Simulation summary

amorphous SiO₂ with a surface OH density of 4.1 nm⁻², Nb atom (bonded to 5 Cl, and to O of the surface) of intact adsorbed NbCl5, coverage 0.69 per nm²
functional: r2SCAN+rVV10
remark: one small patch, and a learned potential made the glass; the surface is metastable, as it has a lower form
length of the shortest niobium–chlorine bond: 2.26 Å
maximum bond distance r_max(Nb–Cl): 2.42 Å
Nb–O(surf) bond length: 2.28 Å
height relative to the topmost heavy atom of the surface before adsorption: 2.2 Å

pristine rhodium (111) substrate, Nb atom (bonded to 5 Cl, and to 3 Rh of the surface) of intact adsorbed NbCl5, coverage 1.01 per nm²
functional: r2SCAN+rVV10
remark: at best metastable, as a reacted form is lower
length of the shortest niobium–chlorine bond: 2.36 Å
maximum bond distance r_max(Nb–Cl): 2.65 Å
shortest adsorbate–surface Nb–Rh distance: 2.41 Å
Nb-Rh bond length to surface (max): 2.87 Å
height relative to the topmost heavy atom of the surface before adsorption: 2.2 Å

amorphous Al2O3 with 7.2 OH per nm², Nb atom (bonded to 5 Cl, and to O of the surface) of intact adsorbed NbCl5, coverage 0.90 per nm²
functional: r2SCAN+rVV10
remark: one small patch, and a learned potential made the glass; the surface is metastable, as it has a lower form
length of the shortest niobium–chlorine bond: 2.28 Å
maximum bond distance r_max(Nb–Cl): 2.40 Å
Nb–O(surf) bond length: 2.12 Å
height relative to the topmost heavy atom of the surface before adsorption: 1.2 Å